Calculated properties

alpha-Na₂UO₄ (strained +1.5% in shear between [010] and [100]) was studied in DFT-LDA, where its computed band gap equals 1.89 eV.